DFT results

Ag₂SnTe₂S [Cmc2₁, no. 36] | r2SCAN+rVV10 | electrons per atom (filled shells, Ag 4d): 9.9 | band centre from the valence band top (filled shells, Ag 4d): -3.88 eV | electrons per atom (filled shells, Sn 5s): 1.4 | band centre from the valence band top (filled shells, Sn 5s): -8.42 eV | electrons per atom (filled shells, Sn 5p): 2.1 | electrons per atom (filled shells, Te 5s): 1.8